Simulation summary

HSE06 hybrid DFT gives missing oxygen atom in amorphous In-Ga oxide with an In-to-Ga atomic ratio of 1:2 (averaged across sites) (remark: a learned potential made the glass; probably too shallow; leaves out levels buried in the valence band, so may be too shallow; some of its traps are shallow in r2SCAN, and may ionise in a larger cell) a filled Kohn-Sham defect level relative to the conduction band minimum, charge 0 of -1.75 eV. DD-PBE0 predicts that H interstitial in amorphous In-Ga-Zn-O (In:Ga:Zn = 3:1:1) (averaged across sites) (remark: a learned potential made the glass; not checked against measurements; leaves out levels buried in the valence band, so may be too shallow; some of its traps are shallow in r2SCAN, and may ionise in a larger cell) has a filled Kohn-Sham defect level relative to the conduction band minimum (charge -1, as a hydroxyl beside two trapped electrons) of -1.42 eV. DD-PBE0 predicts that V_O in a-InGaZnO4 (cooling rate 270 K/ps) (averaged across sites) (remark: a learned potential made the glass; may be too deep; leaves out levels buried in the valence band, so may be too shallow; some of its traps are shallow in r2SCAN, and may ionise in a larger cell) has a filled Kohn-Sham defect level relative to the conduction band minimum, charge 0 of -2.25 eV. HISS gives O vacancy in amorphous In–Ga–Zn–O with a cation ratio In:Ga:Zn of 2:1:3 (averaged across sites) (remark: a learned potential made the glass; leaves out levels buried in the valence band, so may be too shallow; some of its traps are shallow in r2SCAN, and may ionise in a larger cell) a filled Kohn-Sham defect level relative to the conduction band minimum, charge 0 of -1.51 eV.